Simulation summary

Formula & Space group & Method & Result \\
\hline
Sc$_2$Br$_2$Cl & #12 & r2SCAN+rVV10 & average Sc Bader charge 1.10 e; average Br Bader charge -0.72 e; average Cl Bader charge -0.77 e \\
HfZr$_3$S$_8$ & #166 & r2SCAN+rVV10 & energy separation between the two highest valence bands 0.02 eV \\